Relaxed structures from a DFT study of the reaction Ge2H5* → GeH2* + GeH3* (decomposition of an adsorbed fragment; the group's GeH3 moves to a surface Si atom that is two bonds from its site, and its Ge atom bonds to a surface Si atom that is three or more bonds from its site) at the two atoms of one dimer (Si-Ge2H5 and Si-H) on otherwise clean Si(001)-2×1

They can include metastable forms and reference structures, such as a clean host or a free molecule. Learned potentials proposed many of the starting structures, and made any amorphous part.

A slab (Ge2H38Si112), relaxed in r2SCAN+rVV10 with the first 64 atoms held:
152
Lattice="15.3748 0 0 0 15.3748 0 0 0 25" pbc="T T F"
H 1.922 0.789 6
H 5.766 0.789 6
H 9.609 0.789 6
H 13.453 0.789 6
H 1.922 3.055 6
H 5.766 3.055 6
H 9.609 3.055 6
H 13.453 3.055 6
H 1.922 4.633 6
H 5.766 4.633 6
H 9.609 4.633 6
H 13.453 4.633 6
H 1.922 6.899 6
H 5.766 6.899 6
H 9.609 6.899 6
H 13.453 6.899 6
H 1.922 8.476 6
H 5.766 8.476 6
H 9.609 8.476 6
H 13.453 8.476 6
H 1.922 10.742 6
H 5.766 10.742 6
H 9.609 10.742 6
H 13.453 10.742 6
H 1.922 12.32 6
H 5.766 12.32 6
H 9.609 12.32 6
H 13.453 12.32 6
H 1.922 14.586 6
H 5.766 14.586 6
H 9.609 14.586 6
H 13.453 14.586 6
Si 1.922 1.922 6.968
Si 5.766 1.922 6.968
Si 9.609 1.922 6.968
Si 13.453 1.922 6.968
Si 1.922 5.766 6.968
Si 5.766 5.766 6.968
Si 9.609 5.766 6.968
Si 13.453 5.766 6.968
Si 1.922 9.609 6.968
Si 5.766 9.609 6.968
Si 9.609 9.609 6.968
Si 13.453 9.609 6.968
Si 1.922 13.453 6.968
Si 5.766 13.453 6.968
Si 9.609 13.453 6.968
Si 13.453 13.453 6.968
Si 0 1.922 8.327
Si 3.844 1.922 8.327
Si 7.687 1.922 8.327
Si 11.531 1.922 8.327
Si 0 5.766 8.327
Si 3.844 5.766 8.327
Si 7.687 5.766 8.327
Si 11.531 5.766 8.327
Si 0 9.609 8.327
Si 3.844 9.609 8.327
Si 7.687 9.609 8.327
Si 11.531 9.609 8.327
Si 0 13.453 8.327
Si 3.844 13.453 8.327
Si 7.687 13.453 8.327
Si 11.531 13.453 8.327
Si 3.862 0 9.686
Si 7.625 0 9.683
Si 11.547 0 9.687
Si 15.312 -0.001 9.681
Si 3.897 3.842 9.682
Si 7.673 3.842 9.686
Si 11.591 3.847 9.692
Si 15.352 3.844 9.687
Si 3.856 7.687 9.683
Si 7.63 7.687 9.675
Si 11.563 7.687 9.681
Si 15.311 7.687 9.682
Si 3.897 11.533 9.68
Si 7.674 11.534 9.684
Si 11.595 11.53 9.689
Si 15.352 11.532 9.687
Si 9.577 0.001 10.944
Si 1.943 3.846 10.946
Si 1.888 7.685 10.941
Si 9.59 7.687 10.921
Si 1.944 11.531 10.944
Si 1.892 15.373 10.939
Si 9.634 3.849 10.957
Si 9.638 11.532 10.951
Si 5.741 0 11.144
Si 5.79 3.83 11.129
Si 5.743 7.685 11.124
Si 5.79 11.547 11.124
Si 13.427 15.373 11.142
Si 13.48 3.856 11.155
Si 13.433 7.688 11.151
Si 13.482 11.52 11.156
Si 9.653 9.598 12.248
Si 1.918 1.918 12.264
Si 9.611 1.92 12.278
Si 1.917 5.765 12.27
Si 9.644 5.783 12.261
Si 1.915 9.609 12.262
Si 1.924 13.454 12.269
Si 9.613 13.457 12.28
Si 13.46 1.922 12.548
Si 5.747 5.755 12.519
Si 5.748 9.619 12.507
Si 5.768 1.918 12.556
Si 13.459 5.778 12.576
Si 13.462 9.599 12.577
Si 5.768 13.455 12.555
Si 13.462 13.45 12.552
Si 7.784 5.791 13.742
Si 7.79 9.583 13.714
Si 0.109 1.815 13.804
Si 7.796 1.8 13.819
Si 3.734 2.02 13.797
Si 11.436 2.021 13.805
Si 3.726 5.664 13.768
Si 11.406 5.725 13.81
Si 0.123 5.899 13.832
Si 0.128 9.477 13.83
Si 3.728 9.715 13.752
Si 11.407 9.656 13.806
Si 3.74 13.345 13.806
Si 11.436 13.352 13.81
Si 0.115 13.552 13.808
Si 7.794 13.572 13.818
Si 8.726 3.807 14.54
Si 0.99 3.854 14.523
Si 1.004 11.516 14.531
Si 8.72 11.563 14.533
Si 2.844 15.37 14.54
Si 10.553 -0.001 14.552
Si 2.995 7.693 14.696
Si 8.417 7.696 14.976
Si 10.837 7.693 14.998
Si 3.213 3.847 15.228
Si 10.938 3.862 15.225
Si 3.233 11.511 15.239
Si 10.93 11.511 15.229
Si 0.669 7.688 15.342
Si 0.621 15.373 15.265
Si 8.326 15.372 15.281
H 4.056 7.941 16.138
H 11.314 7.696 16.413
H 4.743 5.733 17.003
Ge 7.328 7.876 17.087
Ge 4.991 7.219 17.245
H 7.408 9.311 17.61
H 7.935 6.95 18.148
H 4.322 7.666 18.542

A slab (Ge2H38Si112), relaxed in r2SCAN+rVV10 with the first 64 atoms held:
152
Lattice="15.3748 0 0 0 15.3748 0 0 0 25" pbc="T T F"
H 1.922 0.789 6
H 5.766 0.789 6
H 9.609 0.789 6
H 13.453 0.789 6
H 1.922 3.055 6
H 5.766 3.055 6
H 9.609 3.055 6
H 13.453 3.055 6
H 1.922 4.633 6
H 5.766 4.633 6
H 9.609 4.633 6
H 13.453 4.633 6
H 1.922 6.899 6
H 5.766 6.899 6
H 9.609 6.899 6
H 13.453 6.899 6
H 1.922 8.476 6
H 5.766 8.476 6
H 9.609 8.476 6
H 13.453 8.476 6
H 1.922 10.742 6
H 5.766 10.742 6
H 9.609 10.742 6
H 13.453 10.742 6
H 1.922 12.32 6
H 5.766 12.32 6
H 9.609 12.32 6
H 13.453 12.32 6
H 1.922 14.586 6
H 5.766 14.586 6
H 9.609 14.586 6
H 13.453 14.586 6
Si 1.922 1.922 6.968
Si 5.766 1.922 6.968
Si 9.609 1.922 6.968
Si 13.453 1.922 6.968
Si 1.922 5.766 6.968
Si 5.766 5.766 6.968
Si 9.609 5.766 6.968
Si 13.453 5.766 6.968
Si 1.922 9.609 6.968
Si 5.766 9.609 6.968
Si 9.609 9.609 6.968
Si 13.453 9.609 6.968
Si 1.922 13.453 6.968
Si 5.766 13.453 6.968
Si 9.609 13.453 6.968
Si 13.453 13.453 6.968
Si 0 1.922 8.327
Si 3.844 1.922 8.327
Si 7.687 1.922 8.327
Si 11.531 1.922 8.327
Si 0 5.766 8.327
Si 3.844 5.766 8.327
Si 7.687 5.766 8.327
Si 11.531 5.766 8.327
Si 0 9.609 8.327
Si 3.844 9.609 8.327
Si 7.687 9.609 8.327
Si 11.531 9.609 8.327
Si 0 13.453 8.327
Si 3.844 13.453 8.327
Si 7.687 13.453 8.327
Si 11.531 13.453 8.327
Si 3.863 0.001 9.691
Si 7.628 0.002 9.688
Si 11.542 0.002 9.691
Si 15.308 0.001 9.683
Si 3.904 3.841 9.676
Si 7.674 3.841 9.683
Si 11.596 3.841 9.68
Si 15.356 3.844 9.685
Si 3.859 7.689 9.684
Si 7.634 7.688 9.68
Si 11.563 7.691 9.676
Si 15.312 7.688 9.682
Si 3.903 11.533 9.681
Si 7.67 11.531 9.687
Si 11.582 11.529 9.69
Si 15.35 11.531 9.686
Si 1.889 0.001 10.942
Si 1.953 3.843 10.937
Si 9.643 3.832 10.938
Si 1.892 7.688 10.942
Si 9.599 7.688 10.923
Si 1.947 11.533 10.938
Si 9.576 0.007 10.961
Si 9.626 11.523 10.963
Si 13.422 0.006 11.145
Si 5.789 3.831 11.127
Si 13.481 3.846 11.142
Si 5.742 7.69 11.129
Si 13.431 7.687 11.144
Si 5.79 11.54 11.138
Si 13.472 11.529 11.147
Si 5.743 0.003 11.151
Si 9.677 5.765 12.219
Si 1.922 1.924 12.268
Si 9.613 1.928 12.295
Si 1.926 5.763 12.267
Si 1.917 9.612 12.266
Si 9.636 9.589 12.271
Si 1.917 13.452 12.267
Si 9.605 13.453 12.281
Si 5.752 5.758 12.514
Si 5.748 9.613 12.537
Si 13.449 13.456 12.549
Si 5.774 1.927 12.564
Si 13.444 1.929 12.555
Si 13.443 5.764 12.55
Si 13.439 9.608 12.558
Si 5.767 13.455 12.561
Si 7.829 5.776 13.655
Si 0.103 1.82 13.801
Si 7.808 1.838 13.82
Si 3.738 2.033 13.803
Si 11.43 2.063 13.833
Si 3.744 5.656 13.801
Si 11.411 5.686 13.793
Si 0.103 5.867 13.795
Si 0.099 9.504 13.799
Si 7.784 9.573 13.77
Si 3.73 9.723 13.803
Si 11.404 9.657 13.811
Si 3.731 13.347 13.802
Si 11.424 13.369 13.806
Si 0.1 13.559 13.804
Si 7.792 13.578 13.826
Si 2.848 0.003 14.535
Si 10.552 0.031 14.544
Si 0.992 3.845 14.543
Si 2.855 7.687 14.53
Si 0.986 11.53 14.539
Si 8.719 11.568 14.552
Si 8.644 3.851 14.723
Si 8.468 7.639 14.942
Si 10.873 7.663 14.969
Si 0.631 7.684 15.248
Si 10.932 11.522 15.225
Si 0.625 0.003 15.256
Si 8.329 0.021 15.263
Si 3.224 3.845 15.268
Si 10.966 3.887 15.307
Si 3.212 11.535 15.268
H 7.761 3.95 16.229
H 11.337 7.652 16.389
H 5.867 7.363 16.868
Ge 7.382 7.188 17.005
Ge 7.679 4.853 17.59
H 6.482 4.165 18.242
H 7.856 7.966 18.233
H 8.981 4.481 18.283

A slab (Ge2H38Si112), relaxed in r2SCAN+rVV10 with the first 64 atoms held:
152
Lattice="15.3748 0 0 0 15.3748 0 0 0 25" pbc="T T F"
H 1.922 0.789 6
H 5.766 0.789 6
H 9.609 0.789 6
H 13.453 0.789 6
H 1.922 3.055 6
H 5.766 3.055 6
H 9.609 3.055 6
H 13.453 3.055 6
H 1.922 4.633 6
H 5.766 4.633 6
H 9.609 4.633 6
H 13.453 4.633 6
H 1.922 6.899 6
H 5.766 6.899 6
H 9.609 6.899 6
H 13.453 6.899 6
H 1.922 8.476 6
H 5.766 8.476 6
H 9.609 8.476 6
H 13.453 8.476 6
H 1.922 10.742 6
H 5.766 10.742 6
H 9.609 10.742 6
H 13.453 10.742 6
H 1.922 12.32 6
H 5.766 12.32 6
H 9.609 12.32 6
H 13.453 12.32 6
H 1.922 14.586 6
H 5.766 14.586 6
H 9.609 14.586 6
H 13.453 14.586 6
Si 1.922 1.922 6.968
Si 5.766 1.922 6.968
Si 9.609 1.922 6.968
Si 13.453 1.922 6.968
Si 1.922 5.766 6.968
Si 5.766 5.766 6.968
Si 9.609 5.766 6.968
Si 13.453 5.766 6.968
Si 1.922 9.609 6.968
Si 5.766 9.609 6.968
Si 9.609 9.609 6.968
Si 13.453 9.609 6.968
Si 1.922 13.453 6.968
Si 5.766 13.453 6.968
Si 9.609 13.453 6.968
Si 13.453 13.453 6.968
Si 0 1.922 8.327
Si 3.844 1.922 8.327
Si 7.687 1.922 8.327
Si 11.531 1.922 8.327
Si 0 5.766 8.327
Si 3.844 5.766 8.327
Si 7.687 5.766 8.327
Si 11.531 5.766 8.327
Si 0 9.609 8.327
Si 3.844 9.609 8.327
Si 7.687 9.609 8.327
Si 11.531 9.609 8.327
Si 0 13.453 8.327
Si 3.844 13.453 8.327
Si 7.687 13.453 8.327
Si 11.531 13.453 8.327
Si 3.879 0 9.691
Si 7.655 0 9.695
Si 11.577 0 9.676
Si 15.33 0 9.676
Si 3.883 3.844 9.676
Si 7.65 3.844 9.678
Si 11.57 3.844 9.698
Si 15.34 3.843 9.694
Si 3.875 7.687 9.69
Si 7.641 7.687 9.684
Si 11.574 7.687 9.673
Si 15.329 7.687 9.673
Si 3.883 11.531 9.675
Si 7.652 11.531 9.677
Si 11.572 11.531 9.697
Si 15.34 11.533 9.693
Si 9.63 0.002 10.946
Si 1.933 3.846 10.948
Si 1.901 7.686 10.938
Si 9.617 7.688 10.923
Si 1.933 11.53 10.947
Si 1.906 15.373 10.94
Si 9.6 3.848 10.955
Si 9.603 11.531 10.952
Si 13.452 0 11.133
Si 5.765 3.841 11.119
Si 5.76 7.687 11.148
Si 13.45 7.688 11.126
Si 5.766 11.535 11.116
Si 5.766 0 11.152
Si 13.458 3.845 11.163
Si 13.459 11.53 11.163
Si 1.917 1.918 12.266
Si 9.607 1.922 12.281
Si 1.919 5.768 12.268
Si 9.579 5.781 12.258
Si 1.916 9.606 12.262
Si 9.584 9.598 12.253
Si 1.921 13.455 12.27
Si 9.611 13.457 12.278
Si 5.76 1.932 12.542
Si 5.762 5.747 12.536
Si 5.764 9.628 12.529
Si 5.76 13.442 12.543
Si 13.453 1.909 12.559
Si 13.477 5.786 12.556
Si 13.481 9.59 12.556
Si 13.456 13.465 12.56
Si 0.108 1.808 13.806
Si 11.425 1.802 13.821
Si 3.736 2.026 13.794
Si 7.78 2.028 13.805
Si 3.729 5.667 13.765
Si 7.792 5.696 13.773
Si 11.416 5.816 13.768
Si 0.129 5.905 13.83
Si 0.132 9.471 13.831
Si 11.419 9.561 13.764
Si 3.729 9.711 13.751
Si 7.796 9.681 13.763
Si 3.74 13.337 13.802
Si 7.783 13.351 13.8
Si 0.112 13.559 13.81
Si 11.427 13.577 13.819
Si 8.659 0.002 14.546
Si 10.499 3.814 14.537
Si 0.981 3.851 14.517
Si 0.994 11.519 14.525
Si 10.504 11.565 14.53
Si 2.868 15.369 14.538
Si 3.009 7.692 14.714
Si 8.279 7.691 14.934
Si 10.693 7.691 15.021
Si 3.2 3.85 15.218
Si 8.282 3.865 15.227
Si 3.219 11.508 15.231
Si 8.29 11.512 15.214
Si 10.884 0.002 15.277
Si 0.671 7.686 15.348
Si 0.647 15.373 15.262
H 4.027 7.929 16.144
H 11.234 7.692 16.41
H 4.643 5.699 17.006
Ge 7.294 7.785 17.099
Ge 4.945 7.172 17.259
H 7.4 9.176 17.723
H 7.894 6.774 18.083
H 4.258 7.643 18.539

A slab (Ge2H38Si112), relaxed in r2SCAN+rVV10 with the first 64 atoms held:
152
Lattice="15.3748 0 0 0 15.3748 0 0 0 25" pbc="T T F"
H 1.922 0.789 6
H 5.766 0.789 6
H 9.609 0.789 6
H 13.453 0.789 6
H 1.922 3.055 6
H 5.766 3.055 6
H 9.609 3.055 6
H 13.453 3.055 6
H 1.922 4.633 6
H 5.766 4.633 6
H 9.609 4.633 6
H 13.453 4.633 6
H 1.922 6.899 6
H 5.766 6.899 6
H 9.609 6.899 6
H 13.453 6.899 6
H 1.922 8.476 6
H 5.766 8.476 6
H 9.609 8.476 6
H 13.453 8.476 6
H 1.922 10.742 6
H 5.766 10.742 6
H 9.609 10.742 6
H 13.453 10.742 6
H 1.922 12.32 6
H 5.766 12.32 6
H 9.609 12.32 6
H 13.453 12.32 6
H 1.922 14.586 6
H 5.766 14.586 6
H 9.609 14.586 6
H 13.453 14.586 6
Si 1.922 1.922 6.968
Si 5.766 1.922 6.968
Si 9.609 1.922 6.968
Si 13.453 1.922 6.968
Si 1.922 5.766 6.968
Si 5.766 5.766 6.968
Si 9.609 5.766 6.968
Si 13.453 5.766 6.968
Si 1.922 9.609 6.968
Si 5.766 9.609 6.968
Si 9.609 9.609 6.968
Si 13.453 9.609 6.968
Si 1.922 13.453 6.968
Si 5.766 13.453 6.968
Si 9.609 13.453 6.968
Si 13.453 13.453 6.968
Si 0 1.922 8.327
Si 3.844 1.922 8.327
Si 7.687 1.922 8.327
Si 11.531 1.922 8.327
Si 0 5.766 8.327
Si 3.844 5.766 8.327
Si 7.687 5.766 8.327
Si 11.531 5.766 8.327
Si 0 9.609 8.327
Si 3.844 9.609 8.327
Si 7.687 9.609 8.327
Si 11.531 9.609 8.327
Si 0 13.453 8.327
Si 3.844 13.453 8.327
Si 7.687 13.453 8.327
Si 11.531 13.453 8.327
Si 3.879 0 9.693
Si 7.653 0 9.695
Si 11.574 0 9.675
Si 15.328 0 9.677
Si 3.891 3.844 9.675
Si 7.65 3.845 9.68
Si 11.568 3.842 9.693
Si 15.343 3.843 9.693
Si 3.878 7.687 9.692
Si 7.639 7.687 9.687
Si 11.569 7.688 9.671
Si 15.33 7.687 9.674
Si 3.89 11.531 9.675
Si 7.65 11.53 9.68
Si 11.567 11.533 9.694
Si 15.343 11.532 9.693
Si 1.904 0.001 10.94
Si 9.628 0.001 10.945
Si 1.942 3.845 10.941
Si 1.903 7.687 10.94
Si 9.614 7.686 10.924
Si 1.942 11.531 10.942
Si 9.602 3.843 10.952
Si 9.6 11.529 10.956
Si 13.449 0.001 11.131
Si 5.768 3.846 11.128
Si 13.447 7.687 11.12
Si 5.767 11.53 11.128
Si 5.764 0.001 11.157
Si 13.456 3.838 11.152
Si 5.757 7.687 11.158
Si 13.455 11.538 11.152
Si 1.921 1.923 12.268
Si 9.608 1.919 12.28
Si 1.923 5.766 12.27
Si 9.581 5.774 12.252
Si 1.92 9.607 12.268
Si 9.576 9.595 12.256
Si 1.919 13.454 12.268
Si 9.609 13.457 12.278
Si 13.461 5.776 12.537
Si 13.462 9.599 12.536
Si 5.762 13.441 12.549
Si 5.761 1.935 12.55
Si 13.449 1.91 12.558
Si 5.77 5.751 12.552
Si 5.767 9.623 12.552
Si 13.448 13.467 12.557
Si 0.106 1.807 13.804
Si 11.422 1.8 13.821
Si 3.735 2.039 13.805
Si 7.785 2.029 13.808
Si 3.74 5.655 13.804
Si 7.811 5.708 13.78
Si 11.417 5.811 13.759
Si 0.106 5.878 13.803
Si 0.106 9.495 13.804
Si 11.417 9.564 13.756
Si 3.737 9.72 13.802
Si 7.803 9.662 13.786
Si 3.735 13.343 13.803
Si 7.786 13.35 13.807
Si 0.104 13.568 13.805
Si 11.423 13.579 13.821
Si 2.86 0.003 14.535
Si 8.665 0.002 14.548
Si 0.981 3.843 14.535
Si 10.5 3.813 14.537
Si 2.861 7.687 14.538
Si 0.977 11.532 14.535
Si 10.503 11.564 14.532
Si 8.309 7.684 14.973
Si 10.713 7.69 15.008
Si 8.287 3.867 15.229
Si 8.293 11.508 15.218
Si 0.637 0 15.269
Si 10.888 0.002 15.287
Si 3.204 3.848 15.268
Si 0.634 7.686 15.268
Si 3.2 11.53 15.258
H 11.287 7.692 16.385
H 6.129 6.657 17.063
Ge 7.355 7.574 17.153
H 6.866 8.958 17.583
H 9.666 5.527 18.181
Ge 8.925 6.725 18.765
H 9.943 7.813 19.089
H 8.227 6.301 20.052

A slab (Ge2H38Si112), relaxed in r2SCAN+rVV10 with the first 64 atoms held:
152
Lattice="15.3748 0 0 0 15.3748 0 0 0 25" pbc="T T F"
H 1.922 0.789 6
H 5.766 0.789 6
H 9.609 0.789 6
H 13.453 0.789 6
H 1.922 3.055 6
H 5.766 3.055 6
H 9.609 3.055 6
H 13.453 3.055 6
H 1.922 4.633 6
H 5.766 4.633 6
H 9.609 4.633 6
H 13.453 4.633 6
H 1.922 6.899 6
H 5.766 6.899 6
H 9.609 6.899 6
H 13.453 6.899 6
H 1.922 8.476 6
H 5.766 8.476 6
H 9.609 8.476 6
H 13.453 8.476 6
H 1.922 10.742 6
H 5.766 10.742 6
H 9.609 10.742 6
H 13.453 10.742 6
H 1.922 12.32 6
H 5.766 12.32 6
H 9.609 12.32 6
H 13.453 12.32 6
H 1.922 14.586 6
H 5.766 14.586 6
H 9.609 14.586 6
H 13.453 14.586 6
Si 1.922 1.922 6.968
Si 5.766 1.922 6.968
Si 9.609 1.922 6.968
Si 13.453 1.922 6.968
Si 1.922 5.766 6.968
Si 5.766 5.766 6.968
Si 9.609 5.766 6.968
Si 13.453 5.766 6.968
Si 1.922 9.609 6.968
Si 5.766 9.609 6.968
Si 9.609 9.609 6.968
Si 13.453 9.609 6.968
Si 1.922 13.453 6.968
Si 5.766 13.453 6.968
Si 9.609 13.453 6.968
Si 13.453 13.453 6.968
Si 0 1.922 8.327
Si 3.844 1.922 8.327
Si 7.687 1.922 8.327
Si 11.531 1.922 8.327
Si 0 5.766 8.327
Si 3.844 5.766 8.327
Si 7.687 5.766 8.327
Si 11.531 5.766 8.327
Si 0 9.609 8.327
Si 3.844 9.609 8.327
Si 7.687 9.609 8.327
Si 11.531 9.609 8.327
Si 0 13.453 8.327
Si 3.844 13.453 8.327
Si 7.687 13.453 8.327
Si 11.531 13.453 8.327
Si 3.873 0.001 9.695
Si 7.652 0.001 9.697
Si 15.317 -0.002 9.681
Si 3.896 3.844 9.679
Si 7.653 3.846 9.681
Si 11.566 3.844 9.696
Si 15.344 3.842 9.69
Si 3.873 7.685 9.689
Si 7.643 7.685 9.685
Si 11.568 7.685 9.672
Si 15.325 7.689 9.677
Si 3.891 11.533 9.672
Si 7.662 11.53 9.674
Si 11.584 11.535 9.684
Si 15.343 11.533 9.69
Si 11.558 15.372 9.686
Si 1.896 -0.001 10.942
Si 1.944 3.843 10.94
Si 1.901 7.688 10.941
Si 9.613 7.685 10.927
Si 1.944 11.532 10.937
Si 9.619 11.535 10.932
Si 9.599 3.852 10.961
Si 9.61 15.368 10.973
Si 5.776 3.846 11.136
Si 13.459 3.836 11.148
Si 5.756 7.678 11.146
Si 13.443 7.696 11.126
Si 5.777 11.535 11.112
Si 13.436 15.364 11.142
Si 5.763 0.007 11.154
Si 13.467 11.538 11.154
Si 9.673 9.607 12.223
Si 1.921 1.922 12.269
Si 9.603 1.928 12.293
Si 1.925 5.766 12.267
Si 9.58 5.784 12.269
Si 1.925 9.612 12.266
Si 1.915 13.45 12.269
Si 9.657 13.433 12.288
Si 13.466 5.774 12.528
Si 5.755 9.623 12.518
Si 13.442 9.605 12.547
Si 5.753 13.441 12.537
Si 5.771 1.935 12.562
Si 13.449 1.909 12.553
Si 5.777 5.756 12.562
Si 13.417 13.456 12.574
Si 7.83 9.594 13.668
Si 0.103 1.809 13.804
Si 11.43 1.806 13.823
Si 3.738 2.037 13.804
Si 7.792 2.043 13.833
Si 3.742 5.653 13.801
Si 7.812 5.706 13.815
Si 11.432 5.815 13.757
Si 0.107 5.875 13.799
Si 0.1 9.5 13.789
Si 3.743 9.722 13.8
Si 11.415 9.699 13.792
Si 3.734 13.344 13.801
Si 7.785 13.423 13.782
Si 0.089 13.564 13.796
Si 11.394 13.403 13.853
Si 2.861 0.004 14.534
Si 0.98 3.841 14.536
Si 10.515 3.822 14.544
Si 2.864 7.687 14.528
Si 0.966 11.534 14.526
Si 8.731 0.034 14.555
Si 8.728 11.487 14.744
Si 8.409 7.702 14.931
Si 10.812 7.74 14.971
Si 0.641 7.693 15.249
Si 10.936 15.323 15.206
Si 3.203 3.847 15.262
Si 8.303 3.874 15.26
Si 3.191 11.533 15.253
Si 11.04 11.517 15.292
Si 0.639 15.369 15.255
H 11.307 7.699 16.378
H 8.061 11.385 16.351
H 5.657 10.93 16.47
Ge 7.489 8.151 17.081
Ge 6.95 10.516 17.179
H 6.12 7.499 17.294
H 8.372 7.84 18.286
H 7.082 11.239 18.52
